Computed values

We ran r2SCAN with HSE06 band edges on Re substituting for Ta (ReTa) in B-Ta$_{2}$O$_{5}$ (remark: spin-orbit coupling matters here, and is left out; less sure for a partly filled d or f shell; a charge may not be stable; the host's gap is unsure) and found that its (+/0) donor level above the valence band is 2.80 eV, its (+/0) donor level below the conduction band is 1.94 eV, its (0/-) acceptor level above the valence band is 3.04 eV, its (0/-) acceptor level below the conduction band is 1.70 eV, its (-/2-) double acceptor level above the valence band is 4.21 eV and its (-/2-) double acceptor level below the conduction band is 0.53 eV.
We ran r2SCAN meta-GGA on Cu migration by the interstitial mechanism in Zr (space group P63/mmc) (remark: this method missed its lab check; a lower path may be missing) and found that its height of the highest saddle point above the substitutional configuration of the diffusing atom is 1.22 eV.
When one NH3 molecule in hydrogenated amorphous silicon nitride (SiN:H) with 20% H (modelled as Si44N62H26) (at one cell's bottleneck, in a ring of 7 Si and 7 N atoms, centred 1.45 Å from the nearest atom of the undisturbed glass, closest contact H to H 1.67 Å) is calculated with transition-state theory on r2SCAN+rVV10 (remark: not checked against measurements; the glass is a bond-switching model; bonds of the glass change; for the intact gas, which may also react with the glass; a lower path may be missing; uncertain by an order of magnitude or more; a real film may be far more permeable), the decadic logarithm of the gas permeability coefficient in mol·m⁻¹·s⁻¹·Pa⁻¹ for that cell at infinite dilution and 200 °C is -44.7 and the decadic logarithm of the gas permeability coefficient in mol·m⁻¹·s⁻¹·Pa⁻¹ for that cell at infinite dilution and 400 °C is -36.1.
When HF adsorbed on Mo/Si-terminated tetragonal MoSi2(110) is calculated with rev-vdW-DF2 (remark: this method missed its lab check on binding energies), the ΔG$_{ads}$ (harmonic approximation, 200 °C, 10 Pa) is 0.63 eV, the ΔG$_{ads}$ (harmonic approximation, 300 °C, 10 Pa) is 0.83 eV and the ΔG$_{ads}$ (harmonic approximation, 400 °C, 10 Pa) is 1.03 eV.
When gaseous RhF(OH) (name: fluoro(hydroxo)rhodium) is calculated with r2SCAN-D4//ωB97X-D3(BJ) (remark: the doublet is spin-contaminated, so the true gap may differ much), the E$_{el}$(doublet) − E$_{el}$(quartet) is 0.19 eV.
We ran RPBE on interstitial C at the metastable form of the coincidence interface of C54 TiSi2(001) with N-terminated TiN(111) (one solute atom per 1.38 nm², matched at 7:19 surface cells, rotated by 4.2°, TiN strained by -3.1% and -3.6%, with a the shortest axis and c the longest) (remark: not checked against measurements; an idealized interface, with no sites tried inside the TiN; the clean interface may be only metastable) and found that its E$_{seg}$ at the most stable site, relative to a bulk TiSi$_{2}$ interstitial site (negative = bound) is -2.00 eV.
We ran ωB97M-V//r2SCAN+rVV10 on the reaction O-Hf(NEtMe)3* + HCOOH → O-Hf(NEtMe)2(O2CH)* + HNEtMe (co-reactant's ligand exchange; following O-H* + Hf(NEtMe)4 → O-Hf(NEtMe)3* + HNEtMe; the grafted Hf is bonded to one O and one OH of the surface) on α-cristobalite SiO2(101) with 4.9 single silanols per nm² (1.63 nm² cell) (remark: r2SCAN+rVV10 missed its lab check on barriers; a higher saddle may lie on the way; a lower path may exist; includes a rearrangement after desorption; the saddle may be that of another motion) and found that its overall energy barrier including desorption (largest rise from any state to a later one) is 0.57 eV.
When CaCdGe (space group No. 189) (crystal structure from r2SCAN) is calculated with HSE06 + Boltzmann transport with a constant mean free path (remark: not checked against measurements; its Fermi surface is small, so slight doping could change this greatly; this method found a gap on its coarse mesh, which may be false), the three-axis average of the transverse orbital MR at a field-mean free path product of 100 T nm is 5.2 %, the three-axis average of the transverse orbital MR at a field-mean free path product of 1000 T nm is 310 %, the longitudinal orbital MR ratio [ρ(B) − ρ(0)]/ρ(0) at Bℓ = 100 T nm, three-axis mean is 1.4 % and the longitudinal orbital MR ratio [ρ(B) − ρ(0)]/ρ(0) at Bℓ = 1000 T nm, three-axis mean is 16 %.
We ran r2SCAN+rVV10 on HfI$_{4}$ on p(2×2)-O/Ir(111), 0.25 ML O in fcc hollows (coverage 0.98 per nm², reacted: split into HfI3 (on Ir and O) and I (on Ir), 1 Hf-I bond opened) (remark: not checked against measurements; other products may be lower) and found that its reactive chemisorption energy, gas-phase reference (negative = exothermic) is -5.13 eV.
When YCu2Si2 (space group I4/mmm) (r2SCAN structure) is calculated with LAK + Boltzmann transport with a constant mean free path (remark: the same calculation in r2SCAN missed its lab check), the normal Hall coefficient at 295 K (low field along a, negative for n-type conduction) is 3.93 ×10⁻¹⁰ m³/C, the ordinary part of the weak-field Hall coefficient at 295 K for H//c (R$_{H}$ < 0 if electron-like) is 2.42 ×10⁻¹⁰ m³/C and the orientation-averaged normal Hall coefficient at 295 K (low field, negative for n-type conduction) is 3.43 ×10⁻¹⁰ m³/C.
We ran RPBE on Cu (fcc) Σ=3 asymmetric tilt boundary, GB planes (55$\bar{1}$)/(117), rotation axis [1$\bar{1}$0] (remark: the same calculation in r2SCAN missed its lab check) and found that its grain boundary energy is 0.450 J/m2.
We ran ωB97M-V//ωB97X-D3(BJ) on the gas-phase dissociative ionization e⁻ + Hf(NEt2)3 → Hf(NEt2)2⁺ (rearranged) + NEt2 + 2 e⁻ (remark: not checked against measurements) and found that its 0 K thermochemical limit for the reaction is 9.04 eV.
We ran scalar-relativistic r2SCAN on a neutral Ge atom interacting with a neutral I atom in vacuum (lowest electronic state obtained, classical binary collision, repulsive part of the potential only, energy in the centre-of-mass frame) (remark: not checked against measurements) and found that its σ$_{MT}$(E = 100 eV) is 4.86 Å², its σ$_{MT}$(E = 300 eV) is 3.04 Å², its σ$_{MT}$(E = 1000 eV) is 1.69 Å² and its σ$_{MT}$(E = 3000 eV) is 0.884 Å².
We ran r2SCAN meta-GGA on Be-doped monoclinic HfO$_{2}$ (P21/c) with Be on 6.25% of cation sites and charge-compensating vacancies on 3.12% of O sites (no applied stress, one SQS realization with cell contents Hf$_{30}$Be$_{2}$O$_{62}$) (remark: not checked against measurements) and found that its shortest pseudocubic lattice parameter is 5.126 Å, its second-longest pseudocubic lattice parameter is 5.145 Å and its length of the longest pseudocubic cell edge is 5.314 Å.
When the abstraction SiHCl$_{3}$(g) + Cl(g) → SiCl$_{3}$(g) + HCl(g) is calculated with ωB97X-D3(BJ), the entropy of reaction at 298 K and 1 bar is 27.3 J/(mol K) and the zero-point energy correction to the reaction enthalpy is -6.4 kJ/mol.
When Nb$_{5}$P$_{3}$ (space group No. 62) is calculated with optB88-vdW//rev-vdW-DF2 (remark: not checked against measurements), the formation enthalpy at 298 K including harmonic vibrational contributions, with solid Nb and black phosphorus as reference states is -0.863 eV per atom.
We ran r2SCAN meta-GGA on In_Pt at the (111) intrinsic stacking fault in Pt (space group No. 225) and found that its Bader charge on In at the site closest to the fault plane is 1.15 e, its nearest-neighbor distance of In on the site nearest the fault plane is 2.802 Å, its Bader charge of In far from the fault is 1.17 e, its shortest bond length of In in the bulk-like region away from the fault is 2.795 Å and its V$_{rel}$ (far from the fault) is 3.4 Å^3.
We ran HSE06 hybrid DFT on W substituting for Al (WAl) in alpha-Al$_{2}$O$_{3}$ (space group No. 167) (ground-state configuration in each charge state) (remark: the supercell may bias an open shell's anisotropy; not checked against measurements) and found that its dE_f/dε_∥ ((001) biaxial strain, tension positive, charge state +1, E$_{F}$ = E$_{VBM}$) is -137 meV/%, its strain derivative of the defect formation energy for uniaxial stress along [100] (tensile strain positive), charge state +1, E$_{F}$ at the VBM, minimum over defect orientations is -60 meV/% and its strain coefficient of the formation energy (tension positive) for uniaxial loading along [100] with free lateral relaxation, most positive over orientations, charge +1, Fermi level at E$_{V}$ is -41 meV/%.
We ran transition-state theory on r2SCAN+rVV10 on the reaction O-H* + MoCl5 → O-MoCl4* + HCl at a full inhibitor layer of bis(dimethylamino)dimethylsilane (bound by SiMe2(NMe2)2 + H* → SiC4H12N* + C2H7N; 1.7 per nm²) on amorphous HfO2 with 6.7 OH per nm² (1.19 nm² cell, gas at 10 Pa) (remark: not checked against measurements; from a constrained structure, not a true saddle; includes a rearrangement of the surface; one patch of a glass that a learned potential made; with estimated vibrations) and found that its log10(r$_{net}$ / s⁻¹) per site at 250 °C, competing reactions neglected is 2.1, its log10(r$_{net}$ / s⁻¹) per site at 400 °C, competing reactions neglected is 1.6 and its log10(r$_{net}$ / s⁻¹) per site at 550 °C, competing reactions neglected is 1.1.
We ran DFT-LDA on Ruddlesden-Popper Sr$_{2}$TiO$_{4}$ with 2 Sr replaced by Pb per 4 formula units (lowest arrangement found, stress-free, space group P-1, the ideal Ruddlesden-Popper cell's axes a ≤ b) (remark: the same calculation in PBEsol on the r2SCAN+rVV10 structure missed its lab check) and found that its electronic contribution to the permittivity along a is 5.95, its optical dielectric constant along the b axis is 5.85 and its ε$_{∞}$ (E ∥ c) is 5.40.
We ran RPBE//rev-vdW-DF2 on the reaction HCOOH* → HCO* + OH* on Ru(0001) precovered with 1.9 (EtCp) per nm² (lateral cell area: 1.59 nm²) (remark: the clean surface's cell may differ in width) and found that its E$_{TS}$(covered) − E$_{TS}$(clean), both relative to the gas phase is 0.27 eV.
When Ge in place of one W atom 5.1 Å below the Si-terminated tetragonal WSi2(112) surface is calculated with rev-vdW-DF2, the Ge height above the topmost atoms of the clean surface is -4.91 Å, the Ge displacement from the ideal lattice site is 0.23 Å, the Ge–Si nearest-neighbour distance is 2.62 Å, the Ge–W nearest-neighbour distance is 3.04 Å, the atoms-in-molecules (AIM) charge of germanium is -0.02 e and the maximum displacement of the host atoms is 0.25 Å.
When the reaction RuH2(PF3)* → RuH(PF3)* + H* on Al-terminated RuAl(100) is calculated with rev-vdW-DF2, the Ru-H bond length in the transition state (breaking bond) is 2.64 Å, the absolute value of the transition-state imaginary frequency, frozen slab is 273 cm^-1, the net adsorbate charge at the transition state from Bader analysis is -1.99 e and the ΔE$_{ZPE}$‡ for the forward reaction is -0.10 eV.
We ran harmonic transition-state theory on r2SCAN+rVV10//rev-vdW-DF2 on the reaction Mo(NH2)* → Mo(NH)* + H* on Mo/N-terminated β-Mo2N(001) (remark: the same calculation in rev-vdW-DF2 missed its lab check on barriers; the program warned about an electronic state) and found that its log10 of the backward rate constant in site⁻¹ s⁻¹ at 300 °C and unit coverages is 2.3.